Simulation summary

DFT (r2SCAN) run on CuRh2Y2 (C2/c) finished: Fermi-level DOS projected onto Y 4d orbitals (per eV per Y atom) = 0.42, Fermi-level DOS projected onto Rh 4d orbitals (per eV per Rh atom) = 0.34, Fermi-level DOS projected onto Cu 3d orbitals (per eV per Cu atom) = 0.14
DFT (r2SCAN) run on Al3Np (Pm-3m) finished: σ_abs/V for a small spherical nanoparticle in water at λ = 400–700 nm = 13 μm²/μm³, σ_abs/V for a small spherical nanoparticle in water at λ = 700–1350 nm = 5.5 μm²/μm³
DFT (r2SCAN) run on Sc2Ni4Zn3 (Cmce) finished: mean atoms-in-molecules (AIM) basin volume for Sc = 11.2 Å^3, mean atoms-in-molecules (AIM) basin volume for Ni = 15.2 Å^3, mean atoms-in-molecules (AIM) basin volume for Zn = 14.2 Å^3
DFT (r2SCAN) run on Ga2InPd (Cmcm) finished: imaginary part of the interband dielectric function at 0.5 eV = 53, imaginary part of the interband dielectric function at 0.75 eV = 47, imaginary part of the interband dielectric function at 1 eV = 59, imaginary part of the interband dielectric function at 1.25 eV = 60, imaginary part of the interband dielectric function at 1.5 eV = 45, imaginary part of the interband dielectric function at 2 eV = 34
r2SCAN+U run on AgNiO4Pd (Imma) finished: formation energy per atom = -0.67 eV/atom
r2SCAN + spin-orbit coupling run on BiInSn2Se5 (Cmc21) finished: VB spin splitting = 54 meV, conduction-band spin splitting = 140 meV, spin-splitting coefficient α_CB = 1.4 eV Å
r2SCAN+rVV10 run on S5Sr2Te2 (P-1) finished: E(VB) − E(VB−1) = 0.84 eV
DFT (r2SCAN) run on BrHK2O (P2_1/m) finished: Br 4p electron count per atom (filled states) = 5.7, bromine 4p band centre (filled states only, valence band top at zero) = -1.25 eV
DFT (r2SCAN) run on AuBaGe2Zn (I-4m2) finished: mean atoms-in-molecules (AIM) basin volume for Ba = 25.2 Å^3, mean atoms-in-molecules (AIM) basin volume for Au = 24.9 Å^3, mean atoms-in-molecules (AIM) basin volume for Zn = 16.5 Å^3, mean atoms-in-molecules (AIM) basin volume for Ge = 22.0 Å^3
DFT (r2SCAN) run on AgGa5S8 (P-42m) finished: C11 = 74.0 GPa, C12 = 47.9 GPa, C13 = 28.0 GPa, C33 = 56.7 GPa, C44 = 21.4 GPa, C66 = 51.4 GPa
DFT (r2SCAN) run on Ni2RhSc4Zn (R-3m) (remark: metallic, and in good metals electrons carry most of the heat) finished: Pugh's ratio B/G = 2.27, longitudinal sound velocity = 5.53 km/s, transverse acoustic velocity = 2.91 km/s, average acoustic velocity = 3.25 km/s, θ_Debye = 380 K, minimum lattice thermal conductivity κ_min = 0.97 W/(m K)
DFT (r2SCAN) run on IrNiZr4 (I422) finished: worst-axis ρ_0λ = 16.0 ×10⁻¹⁶ Ω m²
r2SCAN+rVV10 run on BaCa3Ni (Pmn2_1) finished: imaginary part of the interband dielectric function at 3 eV = 3.6, imaginary part of the interband dielectric function at 5 eV = 1.9
r2SCAN+rVV10 run on Pd2Br6Cl (C2/c) finished: net magnetic moment μ = 0.00 μB per atom
DFT (r2SCAN) run on Co5Rh (Amm2) finished: cell volume per atom = 11.3 Å^3/atom
DFT (r2SCAN) run on Ba4Ca3Mg (P4/mmm) finished: cell volume per atom = 51.5 Å^3/atom